Task: estimate the r2SCAN result for PtNi$_{2}$Zr (P4/mmm, #123).
Answer: states at the Fermi level 0.31 per eV per atom